First-principles data

We ran HSE06 on r2SCAN geometries on an O atom (bonded to 1 In, 1 Ga and 1 Zn; 3.72 Å from the defect) at an O vacancy with one H 3.4 Å away (charge -1; as H on metal; the missing O was bonded to 1 Ga and 2 Zn; the metals nearest to the vacant site are Zn at 1.6 Å, Zn at 1.7 Å, Zn at 2.1 Å, Zn at 2.2 Å and Zn at 3.3 Å) in a-In–Ga–Zn–O with cation ratio In:Ga:Zn = 1:1:4 (remark: such values missed their lab check; a learned potential made the glass; it may ionize in a larger cell; metals trap two of the electrons, and in HSE06 such forms are almost never as stable as charge +1; includes a lasting rearrangement of the glass) and found that its electric quadrupole coupling constant C_Q of the O-17 nucleus is 5.15 MHz.

We ran r2SCAN with semicore states on an O atom (bonded to 2 In and 1 Ga at 1.88 to 2.16 Å) in amorphous In-Ga-Zn oxide (In:Ga:Zn = 2:3:1) (defect-free, quenched sample 4) (remark: such values missed their lab check; a learned potential made the glass) and found that its electric quadrupole coupling constant C_Q of the O-17 nucleus is 5.35 MHz.

When an O atom (bonded to 2 Ga and 1 Zn; 2.92 Å from the defect) at interstitial H (charge -1; as H on metal; nearest metals Zn at 1.6 Å, Zn at 1.7 Å, Ga at 2.5 Å, Zn at 2.9 Å and Zn at 2.9 Å) in amorphous gallium-zinc oxide (1:2 Ga:Zn) is calculated with HSE06 on r2SCAN geometries (remark: such values missed their lab check; a learned potential made the glass; usually not the lowest form at this charge; includes a lasting rearrangement of the glass), the electric quadrupole coupling constant C_Q of the O-17 nucleus is 5.58 MHz.

When an O atom (bonded to 1 Ga and 3 Zn; 3.77 Å from the defect) at interstitial H (charge -1; as a hydroxyl; nearest metals Zn at 2.4 Å, Zn at 2.5 Å, Zn at 2.5 Å, Zn at 2.8 Å and Zn at 3.1 Å) in amorphous gallium-zinc oxide (1:5 Ga:Zn) is calculated with LAK on r2SCAN geometries (remark: such values missed their lab check; a learned potential made the glass; it may ionize in a larger cell; metals trap two of the electrons, and in HSE06 such forms are almost never as stable as charge +1), the electric quadrupole coupling constant C_Q of the O-17 nucleus is -2.57 MHz.

When an O atom (bonded to 2 In and 2 Zn; 3.10 Å from the defect) at an O vacancy holding one H (charge -1; as H on metal; the missing O was bonded to 2 In and 2 Zn; nearest metals Zn at 1.9 Å, In at 2.1 Å, Zn at 2.7 Å, In at 3.0 Å and Ga at 3.2 Å) in a-In–Ga–Zn–O with cation ratio In:Ga:Zn = 1:1:2 is calculated with HSE06 on r2SCAN geometries (remark: such values missed their lab check; a learned potential made the glass; metals trap two of the electrons, and in HSE06 such forms are almost never as stable as charge +1; the sign means little, as η is near 1), the electric quadrupole coupling constant C_Q of the O-17 nucleus is 1.87 MHz.

When an O atom (bonded to 3 In at 2.10 to 2.13 Å) in amorphous indium-gallium oxide (1:2 In:Ga) (melt-quench model no. 6, without defects) is calculated with LAK on r2SCAN geometries (remark: such values missed their lab check; a learned potential made the glass), the electric quadrupole coupling constant C_Q of the O-17 nucleus is 4.14 MHz.

When an O atom (bonded to 2 Ga and 1 Zn; 3.21 Å from the defect) at interstitial H (charge -1; as a hydroxyl; nearest metals Ga at 2.4 Å, Ga at 2.6 Å, Zn at 2.7 Å, Ga at 2.8 Å and Ga at 2.8 Å) in amorphous Ga-Zn oxide (Ga:Zn = 1:1) is calculated with DFT (r2SCAN) (remark: such values missed their lab check; a learned potential made the glass; metals trap two of the electrons), the electric quadrupole coupling constant C_Q of the O-17 nucleus is 5.82 MHz and the electric field gradient asymmetry parameter is 0.61.

We ran LAK on r2SCAN geometries on an O atom (bonded to 4 In at 2.06 to 2.23 Å) in amorphous In-Ga oxide (In:Ga = 3:1) (defect-free, quenched sample 8) (remark: such values missed their lab check; a learned potential made the glass) and found that its electric quadrupole coupling constant C_Q of the O-17 nucleus is 2.31 MHz.

We ran r2SCAN with semicore states on an O atom (bonded to 3 Ga at 1.82 to 1.99 Å) (the lower in coupling of 2 such) in amorphous-phase Ga₂O₃ (melt-quench model no. 8, without defects) (remark: such values missed their lab check; a learned potential made the glass) and found that its electric quadrupole coupling constant C_Q of the O-17 nucleus is 5.10 MHz.

We ran DFT (r2SCAN) on an O atom (bonded to 3 In and 1 Zn; 3.45 Å from the defect) at an O vacancy (charge +2; the missing O was bonded to 4 In and 1 Zn; nearest metals Zn at 2.3 Å, In at 2.4 Å, In at 2.4 Å, In at 2.5 Å and In at 2.8 Å) in amorphous In-Zn oxide (In:Zn = 2:1) (remark: such values missed their lab check; a learned potential made the glass; includes a lasting rearrangement of the glass) and found that its electric quadrupole coupling constant C_Q of the O-17 nucleus is 5.34 MHz and its electric field gradient asymmetry parameter is 0.30.

We ran HSE06 on r2SCAN geometries on an O atom (bonded to 1 In and 2 Ga; 3.95 Å from the defect) at interstitial H (charge +1; as a hydroxyl; nearest metals Ga at 2.3 Å, Zn at 2.3 Å, Ga at 2.4 Å, Ga at 2.5 Å and In at 2.8 Å) in amorphous In-Ga-Zn oxide (In:Ga:Zn = 1:4:1) (remark: such values missed their lab check; a learned potential made the glass) and found that its electric quadrupole coupling constant C_Q of the O-17 nucleus is 5.55 MHz.

We ran DFT (r2SCAN) on an O atom (bonded to 3 In and 1 Zn; 3.63 Å from the defect) at an O vacancy with one H 3.4 Å away (charge -1; as H on metal; the missing O was bonded to 1 In, 1 Ga and 2 Zn; the metals nearest to the vacant site are In at 1.4 Å, In at 2.1 Å, In at 2.1 Å, Zn at 3.0 Å and Ga at 3.4 Å) in a-In–Ga–Zn–O with cation ratio In:Ga:Zn = 4:2:3 (remark: such values missed their lab check; a learned potential made the glass; metals trap two of the electrons, and in HSE06 such forms are almost never as stable as charge +1) and found that its electric quadrupole coupling constant C_Q of the O-17 nucleus is -2.39 MHz and its electric field gradient asymmetry parameter is 0.47.

We ran LAK on r2SCAN geometries on an O atom (bonded to 3 Ga; 2.46 Å from the defect) at interstitial H (charge -1; as a hydroxyl; nearest metals Ga at 2.4 Å, Ga at 2.5 Å, Ga at 2.5 Å, Ga at 2.7 Å and Ga at 2.8 Å) in amorphous indium-gallium oxide (1:5 In:Ga) (remark: such values missed their lab check; a learned potential made the glass; metals trap two of the electrons, and in HSE06 such forms are almost never as stable as charge +1) and found that its electric quadrupole coupling constant C_Q of the O-17 nucleus is 3.71 MHz.

We ran LAK on r2SCAN geometries on an O atom (bonded to 1 In, 1 Ga and 2 Zn; 3.19 Å from the defect) at interstitial H (charge -1; as H on metal; nearest metals Zn at 1.7 Å, Zn at 1.8 Å, Zn at 1.9 Å, Zn at 2.4 Å and Ga at 3.1 Å) in a-In–Ga–Zn–O with cation ratio In:Ga:Zn = 1:3:6 (remark: such values missed their lab check; a learned potential made the glass; usually not the lowest form at this charge; includes a lasting rearrangement of the glass) and found that its electric quadrupole coupling constant C_Q of the O-17 nucleus is 2.09 MHz.

When an O atom (bonded to 3 In and 1 Zn; 3.13 Å from the defect) at an O vacancy holding two H (charge +2; as one H on metal and a hydroxyl; the missing O was bonded to 3 In; nearest metals In at 1.9 Å, In at 2.2 Å, In at 2.7 Å, In at 3.1 Å and In at 3.3 Å) in amorphous indium-zinc oxide (5:1 In:Zn) is calculated with DFT (r2SCAN) (remark: such values missed their lab check; a learned potential made the glass), the electric quadrupole coupling constant C_Q of the O-17 nucleus is -2.78 MHz and the electric field gradient asymmetry parameter is 0.69.

We ran HSE06 on r2SCAN geometries on an O atom (bonded to 2 Ga and 1 Zn; 3.74 Å from the defect) at interstitial H (charge -1; as a hydroxyl; nearest metals Zn at 2.2 Å, Ga at 2.6 Å, Ga at 2.7 Å, Ga at 2.8 Å and Ga at 2.9 Å) in amorphous gallium-zinc oxide (5:1 Ga:Zn) (remark: such values missed their lab check; a learned potential made the glass; metals trap two of the electrons; includes a lasting rearrangement of the glass) and found that its electric quadrupole coupling constant C_Q of the O-17 nucleus is -4.33 MHz.

When an O atom (bonded to 1 In, 1 Ga and 1 Zn; 2.71 Å from the defect) at an O vacancy holding one H (charge -1; as H on metal; the missing O was bonded to 2 In, 1 Ga and 1 Zn; nearest metals In at 1.7 Å, Ga at 1.8 Å, Zn at 2.3 Å, In at 2.5 Å and Zn at 3.8 Å) in a-In–Ga–Zn–O with cation ratio In:Ga:Zn = 4:1:1 is calculated with LAK on r2SCAN geometries (remark: such values missed their lab check; a learned potential made the glass; metals trap two of the electrons, and in HSE06 such forms are almost never as stable as charge +1), the electric quadrupole coupling constant C_Q of the O-17 nucleus is 3.36 MHz.

When an O atom (bonded to 1 In, 1 Ga and 2 Zn at 1.87 to 2.27 Å) in amorphous In-Ga-Zn oxide (In:Ga:Zn = 3:1:1) (defect-free, quenched sample 5) is calculated with LAK on r2SCAN geometries (remark: such values missed their lab check; a learned potential made the glass), the electric quadrupole coupling constant C_Q of the O-17 nucleus is 2.46 MHz.

When an O atom (bonded to 2 In and 2 Ga; 2.69 Å from the defect) at an O vacancy holding one H (charge +1; as H on metal; the missing O was bonded to 1 In and 2 Ga; nearest metals In at 1.6 Å, Ga at 1.9 Å, Ga at 3.2 Å, In at 3.2 Å and Ga at 3.3 Å) in amorphous indium-gallium oxide (2:1 In:Ga) is calculated with LAK on r2SCAN geometries (remark: such values missed their lab check; a learned potential made the glass; includes a lasting rearrangement of the glass), the electric quadrupole coupling constant C_Q of the O-17 nucleus is 1.31 MHz.

When an O atom (bonded to 2 In and 1 Zn at 1.96 to 2.12 Å) in a-In–Ga–Zn–O with cation ratio In:Ga:Zn = 3:2:1 (melt-quench model no. 3, without defects) is calculated with r2SCAN with semicore states (remark: such values missed their lab check; a learned potential made the glass), the electric quadrupole coupling constant C_Q of the O-17 nucleus is 5.19 MHz.

When an O atom (bonded to 1 In, 2 Ga and 1 Zn; 2.57 Å from the defect) at an O vacancy holding two H (charge +2; as one H on metal and a hydroxyl; the missing O was bonded to 2 In and 1 Zn; nearest metals In at 1.8 Å, Zn at 2.5 Å, Zn at 2.7 Å, In at 2.8 Å and Zn at 3.2 Å) in amorphous In-Ga-Zn oxide (In:Ga:Zn = 2:1:2) is calculated with DFT (r2SCAN) (remark: such values missed their lab check; a learned potential made the glass; the structure isn't a minimum in HSE06; includes a lasting rearrangement of the glass), the electric quadrupole coupling constant C_Q of the O-17 nucleus is 1.86 MHz and the electric field gradient asymmetry parameter is 0.83.

We ran LAK on r2SCAN geometries on an O atom (bonded to 3 In and 1 Zn at 2.09 to 2.22 Å) in amorphous indium-zinc oxide (1:1 In:Zn) (melt-quench model no. 6, without defects) (remark: such values missed their lab check; a learned potential made the glass) and found that its electric quadrupole coupling constant C_Q of the O-17 nucleus is -2.90 MHz.

We ran LAK on r2SCAN geometries on an O atom (bonded to 4 Zn; 3.54 Å from the defect) at an O vacancy (charge +2; the missing O was bonded to 3 Zn; nearest metals Zn at 2.1 Å, Zn at 2.2 Å, Zn at 2.8 Å, Zn at 2.8 Å and Zn at 3.2 Å) in amorphous In-Zn oxide (In:Zn = 1:2) (remark: such values missed their lab check; a learned potential made the glass) and found that its electric quadrupole coupling constant C_Q of the O-17 nucleus is 2.14 MHz.

When an O atom (bonded to 1 In and 2 Ga at 1.83 to 2.23 Å) in a-In–Ga–Zn–O with cation ratio In:Ga:Zn = 2:1:3 (melt-quench model no. 4, without defects) is calculated with r2SCAN with semicore states (remark: such values missed their lab check; a learned potential made the glass), the electric quadrupole coupling constant C_Q of the O-17 nucleus is 3.99 MHz.